Simulation summary

Zr2VN3 (P-3m1) / PBEsol (remark: doubtful) / density of states within about 0.4 eV of the Fermi level: 0.535 states/eV per atom
HfSnS4 (P2/m, No. 10) / r2SCAN+D3(BJ) / volume: 23 Å³ per atom